First-principles data

compound, symmetry, case, experiment, functional, remark, result
NiSn, Pm-3m, -, -, DFT-PBEsol, without LO-TO splitting, highest-frequency Γ mode without LO–TO splitting 130 cm^-1
InMgScSi, "Pmmm, No. 47", keeping the MgScInAl lattice, -, HSE12s, -, calculated band gap 0.0 eV
rock-salt CsBr, Fm-3m, -, "CsBr (CsCl structure, Pm-3m): longitudinal speed of sound 2.464 km/s (polycrystal, derived from elastic constants and density, VRH average), Debye temperature 149 K (298 K, from elastic constants); CsBr (CsCl type, Pm-3m): transverse speed of sound 1.408 km/s (single crystal, 298 K, Hill average of single-crystal constants, ultrasonic pulse); CsBr (cubic, Pm-3m): Poisson's ratio 0.26 (293 K, polycrystalline average calculated from single-crystal elastic data)", DFT-r2SCAN, -, Poisson's ratio (Voigt–Reuss–Hill average) 0.307; vL (polycrystal) 2.319 km s⁻¹; transverse elastic wave velocity in the polycrystal 1.224 km s⁻¹; Debye temperature ΘD from the average sound velocity 111.3 K
S₄Se₂Sn₂Zr, "P3m1, No. 156", [112̄0] axis strained uniaxially by +3%, -, r²SCAN+D3(BJ), -, average volume per atom 24 Å³ per atom
KRb2TeF, P4/mmm, -, -, DFT-PBEsol, without LO-TO splitting, highest-frequency Γ mode without LO–TO splitting 200 cm^-1
NaNdSe₂, "R3̄m, No. 166", -, -, HSE12, -, max. atomic spin moment ms 2.994 Bohr magnetons
KNaTeBr6, P312, -, -, MS2, doubtful, average electron effective mass 1.55 m₀
Sc4La3BiO12, P1, -2% biaxial strain in the (001) plane, -, DFT-PBEsol, -, total energy per atom referenced to zero strain 7.605 meV/atom; mean biaxial stress (tension positive) -4.767 GPa
MoRuTiV, "F4̄3m, No. 216", -, -, DFT (LDA), -, DOS within ~0.2 eV of EF 0.719 states/eV per atom; avg. Fermi velocity vF 4.343 10⁵ m/s
Mg₃O₄V, "P2/c, No. 13", -, -, HISS, -, average volume per atom 9 Å³ per atom
PdPtSi₄, "P4/mmm, No. 123", under 5 GPa, -, DFT-HSE06, -, calculated band gap 0.0 eV
delafossite CuO₂Y, "R3̄m, No. 166", -, CuO2Y (phase not stated): optical gap 3.5 eV, RS-DDH, -, calculated band gap 4.4 eV
Ga₃Rh₂RuSc₃, "P6̄2m, No. 189", -, -, PET-OMAD-S (machine-learned potential), -, bulk modulus B 126 GPa
Mo₂Ta, "Fd3̄m, No. 227", -, -, DFT-HSE06, -, DOS within ~0.2 eV of EF 0.622 states/eV per atom; GH 67.13 GPa; Young's modulus (Voigt–Reuss–Hill average) 185.3 GPa; single-crystal elastic constant C11 317.7 GPa; single-crystal elastic constant C12 227.6 GPa; single-crystal elastic constant C44 87.70 GPa
ordered HfSe₂I₁.₅Br₀.₅, "P1, No. 1", -, -, HSE06+D3(BJ), -, calculated band gap 1.9 eV
F₆GaK₂Li, "Fm3̄m, No. 225", keeping the K₂LiAlF₆ lattice, -, HSE06+BSE, -, EB of the lowest-lying direct exciton 2.204 eV; optical gap (lowest bright exciton) 7.576 eV; index of refraction at 589 nm (excitons included) 1.530
Sc₂Se₂Te, "Immm, No. 71", -, -, WC, -, average volume per atom 26 Å³ per atom
hcp Rh, P63/mmc, -, -, DFT-r2SCAN, -, ρλ figure of merit for c-axis transport 2.696 10⁻¹⁶ Ω m²
Be₃HgTe₄, "P4̄3m, No. 215", +3% equibiaxial strain in (110), -, DFT-r2SCAN, -, total energy per atom referenced to zero strain 15.05 meV/atom; mean biaxial stress (tension positive) 3.042 GPa
In₃Pd, "Cmcm, No. 63", -, -, DFT-r2SCAN, -, average volume per atom 24 Å³ per atom
Ga₂LaLuZr, "F222, No. 22", -, -, vdW-DF-C09, -, DOS within ~0.4 eV of EF 1.048 states/eV per atom
MnO₃Sr₂, "Immm, No. 71", "+1% [010] uniaxial strain, lateral dimensions fixed", -, DFT-PBEsol, -, DOS within ~0.2 eV of EF 0.189 states/eV per atom; spin polarization near EF -22.08 %; max. atomic spin moment ms 2.794 Bohr magnetons; total energy per atom referenced to zero strain 1.075 meV/atom; uniaxial normal stress (compression negative) 2.171 GPa
hexagonal Pd2Ge, P-62m, -, -, HSE12s, -, lowest q = 0 optical phonon frequency ν_opt (minus sign if imaginary) 55.40 cm^-1
LaTaO4, P2/c, -, -, DD-r²SCANH, -, calculated lowest direct band-gap energy E_dir 6.523 eV
ordered Mg₀.₅Zn₀.₅S₀.₅Se₀.₅, "R3m, No. 160", "(101̄0) plane strained biaxially by -2.4%, remaining dimensions unchanged", -, optB86b-vdW+U, -, calculated lowest direct band-gap energy E_dir 2.239 eV
ordered Ge₀.₅SiSn₀.₅C, "I4̄m2, No. 119", -, -, DFT-HSE06, -, lowest q = 0 optical phonon frequency ν_opt (minus sign if imaginary) 126.4 cm^-1
NaLiAl2Se4, I-4, -, -, TASK, -, calculated lowest direct band-gap energy E_dir 4.975 eV
Au₂LaSi₂Zn, "P3̄m1, No. 164", -, -, DFT-r2SCAN, -, average volume per atom 19 Å³ per atom
CsNa2I3, P-3m1, -, -, PET-OMAD-S (machine-learned potential), -, average volume per atom 39 Å³ per atom
AlInTe₃, "P2₁/m, No. 11", strained +2.4% in shear between [010] and [001], -, HSE06+D3, -, average nearest-neighbour interatomic distance 2.687 Å; distance from aluminum to the closest atom in its first coordination shell 2.542 Å; longest Al bond length in the first coordination shell 2.677 Å
GeZr₂, "P4/nmm, No. 129", -, -, r²SCAN-L, -, DOS within ~0.2 eV of EF 0.687 states/eV per atom
Ge₂Nb₂Y, "I4/mmm, No. 139", -, -, PET-OMat-S (machine-learned potential), without LO-TO splitting, highest-frequency Γ mode without LO–TO splitting 269 cm^-1